First-principles data

Task: estimate the hybrid DFT (HSE06) result for the C interstitial near the SiO2/4H-SiC(11-20) interface (4H-SiC, 0.7 Å in from interface 2, coordinated by 1 C and 3 Si when charged +2 and by 1 C and 3 Si when charged -2) (remark: one site in one model; a metastable level; includes a wider rearrangement of the stack; the defect moves or rebonds away from this site; not converged with the cell's size; this method missed its lab check).
Answer: optical charge-transition level from charge -1 to -2, relative to the 4H-SiC VBM 2.63 eV, lattice relaxation energy following the vertical -1 → -2 transition 0.57 eV, optical charge-transition level from charge -2 to -1, relative to the 4H-SiC VBM 1.49 eV, lattice relaxation energy following the vertical -2 → -1 transition 0.57 eV and ΔQ (-1/-2) 1.5 amu^½ Å